First-principles data

LDA predicts that a H_i (q = 0) center in HgRbCsF6 (P3m1, No. 156) (27-atom supercell, referenced to the pure elements) (remark: doubtful: it includes the strain energy of another functional's geometry) has a ΔEf of -3.78 eV.

r2SCAN predicts that the (100) surface of Fr2AsOF5 (I4mm) (12.7 Å film) (remark: doubtful: the cell isn't fully relaxed) has an E_surf of 0.15 J m⁻².

LDA gives a neutral H interstitial in W2TiMoS8 (Pmm2) (24-atom cell) an electronic DOS in a window of about ±0.4 eV centered on the Fermi energy of 0.216 states/eV per atom.

HSE12 predicts that the (11-20) face of LuFrS2 (P63/mmc, No. 194) (thickness t = 6.0 Å) has an EA of 1.50 eV.

DD-RSH-CAM predicts that a substitutional K impurity at the Rb site in RbMg₄Bi₃ (P4/mmm, no. 123) (1 in 4) has a calculated widest gap in the density of states around EF of 0.939 eV and a calculated highest occupied to lowest unoccupied eigenvalue gap of 0.939 eV.

LDA gives the (111) surface of Sc6Sn2N (Fm-3m) (20.5 Å film) an electronic DOS in a window of about ±0.2 eV centered on the Fermi energy of 1.179 states/eV per atom.

r2SCAN gives a (001)-oriented slab of Pt3RhNb (approximately 8 Å in thickness, {110}-oriented with respect to the parent tetragonal axes) an electronic DOS in a window of about ±0.2 eV centered on the Fermi energy of 0.760 states/eV per atom.

PBEsol predicts that Rb2Li4Ac2Bi3Sb (Cm) has a formation energy of -0.72 eV/atom.